Calculations on Lu3ScSb4 (Pm-3m) (uniaxial strain ∥ [111]: +3%) with rMS-RPBEl yield a uniaxial stress (+ tensile, − compressive) of 1.708 GPa. Calculations on MnCo2Sn (Fm-3m) (uniaxial strain ∥ [110]: +3%) with DFT-r2SCAN yield a uniaxial stress (+ tensile, − compressive) of 6.945 GPa. With DFT-PBEsol, we obtain for NpNi2Ge2 (P4/mmm) (+1.5% axial strain along [001] at fixed cross-section) (remark: doubtful) a uniaxial stress (+ tensile, − compressive) of 2.749 GPa. Calculations on PbSnSeTe (P4mm) (+3% axial strain along [001] at fixed cross-section) with DFT-PBEsol yield a uniaxial stress (+ tensile, − compressive) of 1.716 GPa. With DFT-r2SCAN, we obtain for ScNiGa (P-62m) (uniaxial strain ∥ [1-100]: -3%) a uniaxial stress (+ tensile, − compressive) of -3.723 GPa.